First-principles data

We ran PBE0-D3(BJ)/SMD//B3LYP-D4 with 12 explicit outer waters on the dissociation equilibrium [In(C₄H₅O₆)(H₂O)₅]²⁺ ⇄ H⁺ + [In(C₄H₄O₆)(H₂O)₄]⁺ + H₂O in aqueous medium (ligand, in any protonation state: L-tartrate) (remark: the same calculation in ωB97M-V/SMD missed its lab check; the method's mean absolute error on like measurements is 2.2 log units) and found that its pKa at 25 °C is 1.2.
We ran ωB97M-V/SMD//B3LYP-D4 with 12 explicit outer waters on the aqueous equilibrium [Ce(OH)(H2O)7]³⁺ ⇌ [CeO(H2O)6]²⁺ + H2O + H⁺ (remark: this method missed its lab check; the method's mean absolute error on like measurements is 1.6 log units) and found that its pKa at 25 °C is 0.6 and its standard Gibbs energy of reaction at 25 °C is 3.2 kJ/mol.